{"formula": "FeSe", "sg": "P4/nmm", "xc": "DFT (LDA)", "remark": "doubtful", "density of electronic states g(E) within roughly 0.2 eV on either side of the Fermi level [states/eV per atom]": 0.747, "mean Fermi speed [10⁵ m/s]": 2.532}